SbSe2 (Cmc21), interstitial H; the study of a defect (r2SCAN+rVV10, against HSE06's band edges); E_form (mid-gap Fermi level, growth conditions favoring the defect): 1.05 eV
SnCaTe2 (P-3m1), hydrogen at an interstitial site; the study of a defect (r2SCAN, against HSE06's band edges); E_form (mid-gap Fermi level, growth conditions favoring the defect): 1.63 eV
ordered Ga0.875Al0.125P (F-43m), vanadium dopant on a gallium site; the study of a defect (r2SCAN, against HSE06's band edges); E_form (mid-gap Fermi level, growth conditions favoring the defect): 1.44 eV
Cu2ZnSiS4 (Pmn21), Ni on Cu's site; the study of a defect (r2SCAN, against HSE06's band edges); E_form (mid-gap Fermi level, growth conditions favoring the defect): 0.55 eV